- BaCaCoWO6 (space group F-43m): SCAN electronic density of states near the Fermi level (within about 0.4 eV) 0.317 states/eV per atom, spin polarization near the Fermi level -99.43 %, maximum local spin moment 2.662 Bohr magnetons
- La5Ga2Sn (space group I4/mcm), neutral Sn-on-Ga antisite, 32-atom cell: SG4 electronic density of states near the Fermi level (within about 0.4 eV) 1.155 states/eV per atom
- Y6AuAg5 (space group P2/m), La dopant on an Y site (14-fold site), 1 in 12: PBEsol electronic density of states near the Fermi level (within about 0.4 eV) 0.811 states/eV per atom
- Pt2Cu4Al9 (space group R3): r2SCAN+SOC electronic density of states near the Fermi level (within about 0.4 eV) 0.219 states/eV per atom
- MnFe3Ni8 (space group Fmmm): r2SCAN electronic density of states near the Fermi level (within about 0.4 eV) 0.660 states/eV per atom, spin polarization near the Fermi level -56.80 %, maximum local spin moment 3.623 Bohr magnetons
- Pd9CuSn2 (space group P4/mmm), Ga substituting for Sn, 1 in 4: optPBE-vdW electronic density of states near the Fermi level (within about 0.4 eV) 0.853 states/eV per atom
- MgTiCu4 (space group F-43m), Zr dopant on a Ti site, 1 in 4: AM05 electronic density of states near the Fermi level (within about 0.4 eV) 0.644 states/eV per atom
- alpha-molybdenum diboride: r2SCAN electronic density of states near the Fermi level (within about 0.4 eV) 0.476 states/eV per atom
- hexagonal Pd2Ge (space group P-62m), Ag substituting for Pd (11-fold site), 5.56% Ag: optB88-vdW electronic density of states near the Fermi level (within about 0.4 eV) 0.205 states/eV per atom
- FeAlGe (space group I4mm): PBEsol electronic density of states near the Fermi level (within about 0.4 eV) 0.331 states/eV per atom, spin polarization near the Fermi level 17.16 %, maximum local spin moment 1.123 Bohr magnetons
- SrCa3Rh (space group R-3m), Cd substituting for Ca, 1 in 21: r2SCAN+D3(BJ)-ATM electronic density of states near the Fermi level (within about 0.4 eV) 0.722 states/eV per atom
- Mn3Fe3Ni (space group R3m), neutral Mn-on-Ni antisite, 28-atom cell: HSE06 electronic density of states near the Fermi level (within about 0.4 eV) 0.333 states/eV per atom, spin polarization near the Fermi level -36.75 %, net magnetic moment of the simulation cell (spin only) 86.72 Bohr magnetons, maximum local spin moment 3.834 Bohr magnetons
- CaY2Te3 (space group P-3m1): vdW-DF-cx electronic density of states near the Fermi level (within about 0.4 eV) 0.402 states/eV per atom
- Pd3InSn2 (space group C2/m), Cd dopant on an In site, 1 in 6: r2SCAN electronic density of states near the Fermi level (within about 0.4 eV) 0.424 states/eV per atom
- Nb2RhS6, neutral S vacancy defect (site 1 of 3) in a sheet, 45-atom cell: mBEEF electronic density of states near the Fermi level (within about 0.4 eV) 0.225 states/eV per atom
- SnIn2GeP4 (space group Fmm2), neutral Ge vacancy defect, 32-atom cell: r2SCAN electronic density of states near the Fermi level (within about 0.4 eV) 0.128 states/eV per atom
- Hf6AlInP2 (space group Amm2): HSE06 electronic density of states near the Fermi level (within about 0.4 eV) 0.493 states/eV per atom, energy relative to the composition-weighted average of Hf3AlP and Hf3InP in their Cmcm forms -3.868 meV atom⁻¹
- TiVC (space group I-4m2), neutral C vacancy defect (next to 4 Ti and 2 V), 30-atom cell: MS1 (remark: doubtful: the average over energy may be far from the value at the Fermi level itself, and can even change the other way) electronic density of states near the Fermi level (within about 0.4 eV) 0.695 states/eV per atom
- RuRhAl12 (space group Amm2), neutral Rh-on-Al antisite (next to 10 Al and 1 Ru), 28-atom cell: HISS electronic density of states near the Fermi level (within about 0.4 eV) 0.214 states/eV per atom
- Sc6PdSi2 (space group P31m): HSE06 (remark: doubtful: the cell's symmetry or starting geometry may have kept it from a lower structure) electronic density of states near the Fermi level (within about 0.4 eV) 0.894 states/eV per atom
- Fe13InGa2 (space group Amm2): PBEsol electronic density of states near the Fermi level (within about 0.4 eV) 0.858 states/eV per atom, spin polarization near the Fermi level -21.35 %, maximum local spin moment 2.429 Bohr magnetons, energy relative to the composition-weighted average of Fe13Ga3 and Fe13In3 in their Amm2 forms 17.04 meV atom⁻¹
- YNi2Zn3 (space group P6/mmm), Sr dopant on an Y site, 1 in 6: r2SCAN+SOC electronic density of states near the Fermi level (within about 0.4 eV) 0.558 states/eV per atom
- LaIr2Ga2 (space group I4/mmm): r2SCAN electronic density of states near the Fermi level (within about 0.4 eV) 0.431 states/eV per atom
- IrIn3 (space group P42/mnm), Al dopant on an In site (8-fold site), 1 in 24: PBEsol electronic density of states near the Fermi level (within about 0.4 eV) 0.294 states/eV per atom
- Sr6Ga9Al13Zn2 (space group C2), middle pair: r2SCAN+D3(BJ)-ATM electronic density of states near the Fermi level (within about 0.4 eV) 0.221 states/eV per atom
- Ti5Rh3 (space group P63/mcm), neutral Ti vacancy defect (8-fold site), 32-atom cell: SCAN electronic density of states near the Fermi level (within about 0.4 eV) 1.026 states/eV per atom
- CaNi2O5 (space group Pmmn), Cu dopant on a Ni site, 1 in 8: PBEsol electronic density of states near the Fermi level (within about 0.4 eV) 0.509 states/eV per atom, spin polarization near the Fermi level -12.46 %, net magnetic moment of the simulation cell (spin only) 3.831 Bohr magnetons, maximum local spin moment 0.593 Bohr magnetons
- Ti4WAl2C3 (space group R3m): HISS electronic density of states near the Fermi level (within about 0.4 eV) 0.242 states/eV per atom
- CaIrGa3 (space group I4mm): r2SCAN electronic density of states near the Fermi level (within about 0.4 eV) 0.434 states/eV per atom
- Co2WSiGe (space group Cmcm): r2SCAN electronic density of states near the Fermi level (within about 0.4 eV) 0.694 states/eV per atom, GH 59.17 GPa, Hill-averaged Young's modulus 163.3 GPa, energy relative to the composition-weighted average of Co2WSi2 and Co2WGe2 in their I4/mmm forms 8.664 meV atom⁻¹, Hill-averaged Poisson ratio 0.380, longitudinal wave velocity of the polycrystalline aggregate 5.391 km/s
- Ti2AlC MAX phase (space group P63/mmc), vanadium dopant on an Al site, 1 in 8: PBEsol electronic density of states near the Fermi level (within about 0.4 eV) 0.536 states/eV per atom, spin polarization near the Fermi level 6.30 %, net magnetic moment of the simulation cell (spin only) 2.437 Bohr magnetons, maximum local spin moment 1.563 Bohr magnetons
- Ba4As (space group Pm-3m), Ge dopant on an As site, 12.5% Ge: rev-vdW-DF2 electronic density of states near the Fermi level (within about 0.4 eV) 1.157 states/eV per atom